{"formula": "Bi-substituted ZnO (P63mc, Zn-site dopant fraction 6.25%, dopant concentration 2.6×10²¹ cm⁻³)", "case": "periodic array of neutral dopants, at the undoped r2SCAN lattice", "xc": "DFT-r2SCAN", "remark": "not checked against measurements", "change from spin-orbit coupling in the Fermi level's depth in the band (undoped host with as many electrons in rigid bands) [eV]": 0.000}
{"formula": "cubic SrTiO3 (Pm-3m) with H on 4.17% of the O sites (2.1×10²¹ cm⁻³)", "case": "periodic array of neutral dopants, at the undoped r2SCAN lattice", "xc": "DFT-r2SCAN", "remark": "not checked against measurements", "change from spin-orbit coupling in the Fermi level's depth in the band (undoped host with as many electrons in rigid bands) [eV]": 0.010}
{"formula": "As-doped 2H-MoTe2 (P63/mmc) with 1.56% of Te sites substituted (4.1×10²⁰ cm⁻³)", "case": "bulk layered crystal, periodic array of neutral dopants, at the undoped r2SCAN+rVV10 lattice", "xc": "r2SCAN on r2SCAN+rVV10 geometries", "remark": "not checked against measurements", "change from spin-orbit coupling in the Fermi level's depth in the band (undoped host with as many holes in rigid bands) [eV]": -0.017}
{"formula": "GaP (F-43m) with Be on 3.12% of the Ga sites (7.7×10²⁰ cm⁻³)", "case": "periodic array of neutral dopants, at the undoped r2SCAN lattice", "xc": "DFT-r2SCAN", "remark": "not checked against measurements", "change from spin-orbit coupling in the Fermi level's depth in the band (undoped host with as many holes in rigid bands) [eV]": 0.026}
{"formula": "B-doped diamond (Fd-3m) with [B] = 1.4×10²¹ cm⁻³ (0.781 at.% on C sites)", "case": "periodic array of neutral dopants, at the undoped r2SCAN lattice", "xc": "DFT-r2SCAN", "remark": "not checked against measurements", "change from spin-orbit coupling in the Fermi level's depth in the band (undoped host with as many holes in rigid bands) [eV]": 0.004}